DFT results

## gaseous butanethiol (BuSH), C atom (bonded to 2 H, C and S), isolated molecule
PBEsol ΔSCF on r2SCAN+rVV10 geometries results
C 1s XPS binding energy on the vacuum scale with single-line experimental calibration: 291.33 eV
C 1s XPS peak shift in binding energy, referenced to C with 4 bonded H neighbours in CH4 vapour: 0.49 eV